hybrid DFT (HSE06) run on Ba2CdO6Se in Fm-3m finished: reflectance at 589 nm = 14.35 %, refractive index at 589 nm = 2.219, extinction coefficient at 589 nm = 0.023, refractive index at 193 nm = 2.257, extinction coefficient at 193 nm = 0.254
PBEsol+D3(BJ) run on rhombohedral P, -3% biaxial strain in the (0001) plane (remark: doubtful: it relaxed to a cell whose proportions differ from the given one's by over 8%) finished: reflectance at 589 nm = 87.80 %, refractive index at 589 nm = 0.863, extinction coefficient at 589 nm = 4.981, refractive index at 193 nm = 1.381, extinction coefficient at 193 nm = 3.288 [experimental value: unstrained P (I-43m): refractive index = 2.1442 (at 589 nm, isotropic form)]
DFT-PBEsol run on Cr2V in P21/m, on the lattice of VMo2 finished: reflectance at 589 nm = 64.25 %, refractive index at 589 nm = 4.461, extinction coefficient at 589 nm = 4.482, refractive index at 193 nm = 0.678, extinction coefficient at 193 nm = 2.432
mBEEF run on LaOPPt in P4/nmm finished: reflectance at 589 nm = 19.42 %, refractive index at 589 nm = 2.567, extinction coefficient at 589 nm = 0.140, refractive index at 193 nm = 2.281, extinction coefficient at 193 nm = 1.357